Calculated properties

Q: What does GGA-PBEsol give for Al4 As3 Ga2 N3 in Cm?
A: The a-axis lattice constant is 13.33 Å, the b is 3.538 Å, the unit-cell parameter c is 8.458 Å, the theoretical density is 4.442 g/cm3, the mean NN distance is 2.090 Å and the angle between the a and c axes of the conventional cell is 105.4 deg.

Q: What does GGA-PBEsol give for V2Fe in Cmcm?
A: The minimum optical phonon frequency ω_min at the Γ point (imaginary modes negative) is 167.1 cm^-1.

Task: estimate the GGA-PBEsol result for Pt1 Ru5 in P-6m2.
Answer: minimum optical phonon frequency ω_min at the Γ point (imaginary modes negative) 72.48 cm^-1, ab-plane electron-phonon resistivity at 300 K 8.725 micro-ohm cm, c-axis resistivity due to electron-phonon scattering at 300 K 14.37 micro-ohm cm, electron-phonon coupling constant λ 0.444 and mean free path le of conduction electrons at 300 K 6.197 nm

Q: What does r²SCAN give for Cd1 Hf1 N2 in I4_1/amd?
A: The minimum optical phonon frequency ω_min at the Γ point (imaginary modes negative) is -41.19 cm^-1.